Simulation summary

formula	space group	theory	G-modulus [GPa]	tensile modulus [GPa]	lateral contraction ratio ν	crystal density [g/cm³]	bulk modulus −V(∂P/∂V) [GPa]	universal anisotropic index
tetragonal Y5Mg3	P4/mmm	r2SCAN meta-GGA	26.3	65.4	0.24	3.65	42.7	2.5
orthorhombic Ba5NbN4F2	Amm2	r2SCAN meta-GGA	22.3	59.4	0.33	5.54	59.0	0.52
tetragonal Sr2Au3Zn4Ga	P-4m2	r2SCAN meta-GGA	15.7	43.9	0.39	8.68	67.6	1.6
orthorhombic V6SiC4	Cmcm	r2SCAN meta-GGA	153	382	0.25	5.67	253	0.23